Within r2SCAN+rVV10//rev-vdW-DF2, the reaction Ru(acac)2(CO)2(g) + 10 SiHCl3(g) → RuSi(s) + 5 SiCl4(g) + 4 SiCl2(g) + 5 C2H2(g) + 2 CO(g) + 2 H2(g) + 2 HCl(g) + 4 H2O(g) (acac: acetylacetonate) (remark: this method missed its lab check, putting depositions too far uphill) is found to have an E_elec(products) − E_elec(reactants) of 22.08 eV, a Gibbs free energy of reaction at 200 °C and 1 bar partial pressure of each gas of 12.05 eV, a Gibbs free energy of reaction at 300 °C and 1 bar partial pressure of each gas of 10.14 eV and a Gibbs free energy of reaction at 400 °C and 1 bar partial pressure of each gas of 8.23 eV.
Within rev-vdW-DF2, the reaction Ru(cymene)(chd)(g) + 5 HCHO(g) → Ru(s) + 8 C2H2(g) + 5 CO(g) + 8 H2(g) (chd: 1,3-cyclohexadiene, cymene: p-cymene) (remark: this method missed its lab check, putting depositions too far uphill) is found to have an E_elec(products) − E_elec(reactants) of 22.23 eV, a Gibbs free energy of reaction at 200 °C and 1 bar partial pressure of each gas of 9.36 eV, a Gibbs free energy of reaction at 300 °C and 1 bar partial pressure of each gas of 7.15 eV and a Gibbs free energy of reaction at 400 °C and 1 bar partial pressure of each gas of 4.91 eV.
the reaction MoBr4(g) + CH3OH(g) → Mo(s) + CO(g) + 4 HBr(g) was studied in rev-vdW-DF2 (remark: this method missed its lab check, putting depositions too far uphill), where its E_elec(products) − E_elec(reactants) equals 2.40 eV, its Gibbs free energy of reaction at 200 °C and 1 bar partial pressure of each gas equals 0.13 eV, its Gibbs free energy of reaction at 300 °C and 1 bar partial pressure of each gas equals -0.25 eV and its Gibbs free energy of reaction at 400 °C and 1 bar partial pressure of each gas equals -0.62 eV.
Within r2SCAN+rVV10//rev-vdW-DF2, the reaction Rh(C2H4)2(acac)(g) + 8 N2O(g) → Rh(s) + 2 C2H4(g) + 5 CO2(g) + 7/2 H2(g) + 8 N2(g) (acac: acetylacetonate) (remark: this method missed its lab check, putting depositions too far uphill) is found to have an E_elec(products) − E_elec(reactants) of -17.47 eV, a Gibbs free energy of reaction at 200 °C and 1 bar partial pressure of each gas of -24.94 eV, a Gibbs free energy of reaction at 300 °C and 1 bar partial pressure of each gas of -26.26 eV and a Gibbs free energy of reaction at 400 °C and 1 bar partial pressure of each gas of -27.59 eV.
Within RPBE//rev-vdW-DF2, the reaction Co(CO)3(NO)(g) + Si2H6(g) → CoSi2(s) + 3 CO(g) + 1/2 H2(g) + NH3(g) + H2O(g) (remark: this method missed its lab check, putting depositions too far uphill) is found to have an E_elec(products) − E_elec(reactants) of -1.95 eV, a Gibbs free energy of reaction at 200 °C and 1 bar partial pressure of each gas of -3.79 eV, a Gibbs free energy of reaction at 300 °C and 1 bar partial pressure of each gas of -4.21 eV and a Gibbs free energy of reaction at 400 °C and 1 bar partial pressure of each gas of -4.63 eV.
the reaction Ir(acac)(CO)2(g) + 15/4 O2(g) → Ir(s) + 3 CO2(g) + 4 CO(g) + 2 H2(g) + 3/2 H2O(g) (acac: acetylacetonate) was studied in rev-vdW-DF2 (remark: this method missed its lab check, putting depositions too far uphill), where its E_elec(products) − E_elec(reactants) equals -10.97 eV, its Gibbs free energy of reaction at 200 °C and 1 bar partial pressure of each gas equals -15.30 eV, its Gibbs free energy of reaction at 300 °C and 1 bar partial pressure of each gas equals -16.08 eV and its Gibbs free energy of reaction at 400 °C and 1 bar partial pressure of each gas equals -16.87 eV.
the reaction NiCp(NO)(g) + Si2H6(g) → NiSi2(s) + 1/3 CpH(g) + 2/3 C2H2(g) + HCN(g) + CO(g) + 10/3 H2(g) was studied in rev-vdW-DF2 (remark: this method missed its lab check, putting depositions too far uphill), where its E_elec(products) − E_elec(reactants) equals 0.23 eV, its Gibbs free energy of reaction at 200 °C and 1 bar partial pressure of each gas equals -2.81 eV, its Gibbs free energy of reaction at 300 °C and 1 bar partial pressure of each gas equals -3.37 eV and its Gibbs free energy of reaction at 400 °C and 1 bar partial pressure of each gas equals -3.93 eV.
Within RPBE//rev-vdW-DF2, the reaction Mo(N(CH3)2)4(g) + 4 SiH3Cl(g) → MoSi2(s) + 4 CH3NCH2(g) + 2 SiCl2(g) + 8 H2(g) (remark: this method missed its lab check, putting depositions too far uphill) is found to have an E_elec(products) − E_elec(reactants) of 3.51 eV, a Gibbs free energy of reaction at 200 °C and 1 bar partial pressure of each gas of -3.07 eV, a Gibbs free energy of reaction at 300 °C and 1 bar partial pressure of each gas of -4.24 eV and a Gibbs free energy of reaction at 400 °C and 1 bar partial pressure of each gas of -5.42 eV.